DFT results

an N dangling bond (backed by two Si) near the interface of Si4O5N2 on Si(001), 3.7 Å into the amorphous Si4O5N2 from interface 2, total charge 0, reaction: N• + H2 → N-H + H; r²SCAN (remark: one path at one site in one model; not checked against measurements); activation energy of the reverse reaction 0.65 eV
α-quartz SiO2(0001) with 9.7 Q2 silanols (OH groups) per nm², etch step (*O)2Si(OH)2 + HF(g) + HF(g) → (*O)SiF(OH)2 + *OH + HF(g) (HF breaking the Si-O back bond, with a second HF as the proton's relay), 1.44 nm² cell; ωB97M-V//r2SCAN+rVV10 with a CCSD(T) cluster correction (remark: r2SCAN+rVV10 missed its lab check on barriers; a higher saddle may lie on the way; a lower path may exist; the saddle covers only a later part of the step; the saddle covers only part of the step); ETS − E_products(ads) 0.76 eV
oxygen atom at a regular site near the amorphous HfO2/amorphous In3GaZn2O8 interface, 2.8 Å into the amorphous In3GaZn2O8 from interface 2, total charge +1, reaction: O-H → H on another O, sought towards the channel's middle; HISS (remark: one path at one site in one model; the products have a lower arrangement; not checked against measurements); activation energy of the reverse reaction 0.47 eV; EFS − EIS -0.40 eV
O vacancy in the vicinity of the a-InGaZnO4/a-HfO2 interface, 1.0 Å into the amorphous InGaZnO4 from interface 1, total charge +1, reaction: H in the O vacancy → the vacancy + H on a nearby anion; HISS (remark: one path at one site in one model; may include a change elsewhere in the stack; the products have a lower arrangement; not checked against measurements); activation energy of the reverse reaction 1.04 eV; EFS − EIS -0.26 eV
near-interface Ga dangling bond with three N back-bonds at SiO2 on both polar faces of GaN, 0.7 Å into the GaN from interface 1, the Ga face, (0001), of GaN against SiO2, total charge 0, reaction: among the atoms of Ga• + HF, a step that breaks Ga-O, Ga-F, Ga-O and O-H and forms Ga-F and H-H; r²SCAN (remark: one path at one site in one model; a more direct path may be much lower; may include a change elsewhere in the stack; more than one step, with one saddle converged; not checked against measurements); activation energy of the reverse reaction 0.87 eV
•Si≡O3 defect near the interface of SiO2 on Si-strained Si0.75Ge0.25(001), 3.6 Å into the amorphous SiO2 from interface 2, total charge 0, reaction: Si• + H2 → Si-H + H; RPBE (remark: one path at one site in one model; the products have a lower arrangement; the same calculation in HSE06 missed its lab check); activation energy of the reverse reaction 0.00 eV; EFS − EIS 0.57 eV
Si0.5Ge0.5(100)-(2×1), with one Cl on each dimer atom, etch step (*Si)SiCl3 + Cl(g) → *Si• + SiCl4(g) (Cl• breaking the last Si-Si back bond; once the site has reacted with 2 Cl2), 1.22 nm² cell; HSE06-D3(BJ)//r2SCAN+rVV10 (remark: this method missed its lab check on barriers; includes the strain of a crowded layer; one random arrangement of the alloy; other bonds change too; semilocal DFT tends to lower or remove radicals' barriers); ETS − E_products(ads) 4.67 eV
interfacial Si dangling bond (C₃ back-bonds) at nitrided SiO2 on polar 4H-SiC, 0.7 Å into the 4H-SiC from interface 1, the Si face, (0001), of 4H-SiC against nitrided SiO2, total charge 0, reaction: Si• + H2 → Si-H + H; r2SCAN+rVV10 (remark: one path at one site in one model; the end was held apart, and is no minimum; a doubtful saddle; no saddle lies above both ends; the same calculation in HSE06 missed its lab check); activation energy of the reverse reaction 0.00 eV
fluorinated β-Ga2O3(010) with 11.6 F/nm², ligand transfer F* + AlCl(CH3)2 → Cl* + AlF(CH3)2, which hands Cl to a top Ga atom (originally bonded to 3 F and 2 O; already with 1 Cl in place of as many F), 1.37 nm² cell; r2SCAN+rVV10 (remark: this method missed its lab check on barriers; a higher saddle may lie on the way; other bonds change too; the surface is metastable, as it has a lower form); ETS − E_products(ads) 0.34 eV
uncovered Ru(0001) surface, reaction AlMe2* → AlMe* + Me* (further dissociation; following AlMe3 → AlMe2* + Me*; the grafted Al is bonded to three Ru of the surface), 1.01 nm² cell; rev-vdW-DF2//r2SCAN+rVV10 (remark: not checked against measurements; a higher saddle may lie on the way; a ligand had already left the adsorbed group, unlike in the equation; other bonds change too; the starting fragment isn't quite the equation's; the surface rearranged as it relaxed); reverse reaction barrier 0.39 eV
uncovered Mo(110) surface, reaction MoCl4* → MoCl3* + Cl* (further dissociation; following MoCl5 → MoCl4* + Cl*; the grafted Mo is bonded to four Mo of the surface), 1.12 nm² cell; r2SCAN+rVV10 (remark: not checked against measurements; other bonds change too); reverse reaction barrier 0.73 eV
hydroxylated HfO2 (monoclinic) (-111), 2.3 terminal + 2.3 bridging OH/nm^2, reaction O-H* + SiH2(NEt2)2 → O-SiH2(NEt2)* + HNEt2 (first ligand exchange), 1.31 nm² cell; r2SCAN+rVV10 (remark: this method missed its lab check on barriers; a barrierless path may exist; a higher saddle may lie on the way; a lower path may exist; the by-product is still bonded; the reference surface relaxed to a lower form); barrier for the back reaction of the adsorbed products 0.21 eV
GaAs(110), with one OH on each top Ga and one H on each top As, etch step *Ga + *OH + HBr(g) → *Ga-Br + H2O(g) (HBr turning OH into H2O), 1.35 nm² cell; HSE06-D3(BJ)//r2SCAN+rVV10 (remark: not checked against measurements; a higher saddle may lie on the way; the saddle covers only a later part of the step; the saddle covers only part of the step; the surface is metastable, as it has a lower form); ETS − E_products(ads) 0.59 eV
O vacancy in the vicinity of the a-InGa3Zn2O8/a-Al2O3 interface, 1.3 Å into the amorphous Al2O3 from interface 2, total charge +2, reaction: H in the O vacancy + H on a nearby anion → the vacancy + H2; HSE (remark: one path at one site in one model; not checked against measurements); activation energy of the reverse reaction 0.43 eV
O monovacancy near the interface of Al2O3-capped, As-terminated In0.5Ga0.5As(001), 1.8 Å into the amorphous Al2O3 from interface 1, the upper As-terminated (001) face of In0.5Ga0.5As against Al2O3, total charge +1, reaction: H in the O vacancy → the vacancy + H on a nearby anion; r²SCAN (remark: one path at one site in one model; an end point may not be fully relaxed; more than one step, with one saddle converged; the path dips below its end; not checked against measurements); activation energy of the reverse reaction 0.46 eV
near-interface Ga dangling bond with three N back-bonds at Si3N4 on both polar faces of Al0.25Ga0.75N, 0.6 Å into the Al0.25Ga0.75N from interface 1, the metal face, (0001), of Al0.25Ga0.75N against Si3N4, total charge 0, reaction: Ga• + H2O → Ga-OH + H; RPBE (remark: one path at one site in one model; the bonds that change differ from those named; a higher saddle may be missing; the products have a lower arrangement; not checked against measurements); activation energy of the reverse reaction 0.79 eV